First-principles data

We ran r2SCAN meta-GGA on fcc Cu(110) with one adsorbed Cl atom per cell (108 Å² surface cell) and found that its mean Cu-Cl bond length between added atoms and the substrate is 2.25 Å.